According to rev-vdW-DF2, a (001) film of TaSn (about 11 Å thick) has a calculated Eg of 0.00 eV.
At the HSE06 hybrid DFT level, Y₄InGa₃Al₈ in I4/mmm shows a calculated Eg of 0.00 eV.
At the HISS level, H3CdSI3 in P1 shows a calculated Eg of 3.65 eV.
According to DFT (PBEsol), TmCo₂B₂C in I4/mmm has a calculated Eg of 0.00 eV.